Calculated properties

Compound & Space group & Case & Method & Remark & Result \\
\hline
BeZnGe$_2$As$_4$ & No. 82 & - & PBEsol & - & lowest optical phonon at the zone centre (negative if imaginary) 80.82 cm⁻¹ \\
TiVAs & No. 129 & (101) face, thickness t = 9.5 Å & HSE06 & - & work function 2.8 eV \\
TaRh$_2$ & No. 63 & (001) face, thickness t = 3.9 Å & PET-MAD-S 1.6 (machine-learned potential) & - & surface energy 2.6 J/m2 \\
scheelite-type CaMoO$_4$ & No. 88 & substitutional Al impurity at the Mo site, x_Al = 25% & HISS & - & calculated gap between filled and empty levels 0.942 eV; net spin moment of the cell 3 μB; largest spin moment on one atom 0.653 μB \\
Li$_2$Ga$_2$SeTe$_3$ & No. 5 & - & TASK & - & calculated band gap 2.7 eV \\
Sc$_4$Si$_3$ & No. 220 & neutral interstitial B, supercell of 28 atoms & rev-vdW-DF2 & - & density of states within about 0.4 eV of the Fermi level 0.516 states/eV per atom \\
HfSnS$_2$Te$_2$ & No. 10 & 2D form, 1L & r2SCAN+D3(BJ) & - & cleavage energy 0.3 J/m2 \\
Ag$_3$Cu$_7$ & No. 47 & - & HSE06 & doubtful: it includes the strain energy of another functional's geometry & formation energy 0.0 eV/atom \\
K$_3$LaF$_6$ & No. 12 & (010) face, thickness t = 10.0 Å & r2SCAN & - & ionization potential 7.7 eV \\
LiCuAl2Se4 & I-42m & Ge substituting for Al, 1 in 8 & r2SCAN & - & substitution energy 2.5 eV \\
ZrPd2In & P4/mmm & - & PBEsol & - & density of states within about 0.2 eV of the Fermi level 0.621 states/eV per atom; mean Fermi velocity 3.564 10⁵ m/s \\
Nb$_2$CSb & No. 166 & (11-20) face, thickness t = 9.8 Å & MS-PBEl & - & work function 3.8 eV \\
YPd6Sb & P4/mmm & - & BEEF-vdW & - & density of states within about 0.4 eV of the Fermi level 0.476 states/eV per atom \\
K$_2$NaI$_3$ & No. 71 & (100) face, thickness t = 9.5 Å & PET-OMat-S (machine-learned potential) & - & surface energy 0.2 J/m2 \\
LaAg$_2$Al$_3$ & No. 191 & neutral missing Ag atom, supercell of 36 atoms & r2SCAN & - & mean outward shift of the defect site's first shell of neighbours -0.063 Å; largest shift of a host atom 0.089 Å \\
Ni$_3$Sb$_2$As$_2$ & No. 14 & - & r2SCAN & - & density of states within about 0.4 eV of the Fermi level 0.480 states/eV per atom \\
Cs$_4$CdFeF$_8$ & No. 65 & - & PBEsol+U & - & magnetic moment 0.3 μB/atom \\
Ag$_2$CuSiS$_4$ & No. 82 & substitutional In impurity at the Si site, site fraction 1/4 & HSE06 & - & substitution energy 1.6 eV \\
SrMg$_4$ & No. 87 & (001) face, thickness t = 10.6 Å & HSE06 & - & calculated band gap 0.0 eV \\
Pt$_3$Te$_8$ & No. 148 & (0001) face, thickness t = 7.2 Å & HSE06 & doubtful: it includes the strain energy of another functional's geometry & surface energy 0.3 J/m2 \\
Zr4Pd4Cu4Ga2AlIn & I-42m & - & r2SCAN & - & calculated band gap 0.0 eV \\
In$_3$GaAs$_3$Sb & No. 38 & neutral missing In atom (next to 4 As), vs. pure elements, 32 atoms/cell & PBEsol & - & formation energy 3.1 eV \\
KRh$_2$P$_2$ & No. 139 & - & PBEsol & - & formation energy -0.8 eV/atom \\
cubic NpPd$_3$ & - & substitutional Zn impurity at the Pd site, site fraction 1/24 & r2SCAN & - & density of states within about 0.4 eV of the Fermi level 0.739 states/eV per atom; net spin moment of the cell 0.000 μB; largest spin moment on one atom 3.710 μB \\
Ti$_3$MoC$_3$ & No. 63 & (001) face, thickness t = 6.4 Å & BEEF-vdW & - & work function 4.3 eV \\
GeS$_2$ & No. 43 & (010) face, thickness t = 9.4 Å & optPBE-vdW & doubtful: it includes the strain energy of another functional's geometry & surface energy 0.4 J/m2 \\
cubic PdS$_2$ & - & - & TPSS & - & density of states within about 0.4 eV of the Fermi level 0.594 states/eV per atom \\
Ba$_2$AuAs & No. 225 & - & r2SCAN & - & volume 32 Å³/atom \\
Sc$_2$Pd$_3$Sn$_2$ & No. 160 & (11-20) face, thickness t = 9.1 Å & LDA & - & work function 3.9 eV \\
In5PAs4 & Imm2 & - & SevenNet-0 (machine-learned potential) & - & lowest optical phonon at the zone centre (negative if imaginary) 44.31 cm⁻¹ \\
MgSnSi2O6 & C2/c & - & SevenNet-l3i5 (machine-learned potential) & - & volume 14 Å³/atom \\
BeZnCuGaS4 & I-4 & - & r2SCAN & - & volume 18 Å³/atom \\